First-principles data

## alpha-alumina in #167, Fe dopant on an Al site, charge -1, spin 2, about C1 symmetry, nucleus: Al with 6 O at 1.82 to 1.99 Å, 3.16 Å from the atom with the most spin
PBEsol on HSE06 geometries results
²⁷Al quadrupolar coupling constant: -3.15 MHz
atomic spin population (Voronoi partitioning): 0.004 electrons

## aluminum nitride, Al self-interstitial, charge +2, spin 1/2, about C3v symmetry, nucleus: Al with 4 N at 1.83 to 2.21 Å and 1 Al at 2.41 Å, 2.41 Å from the atom with the most spin, mean of 3 alike
DD-PBE0 on HSE06 geometries results
remark: this charge is never the stable one
²⁷Al quadrupolar coupling constant: 18.3 MHz
atomic spin population (Voronoi partitioning): 0.044 electrons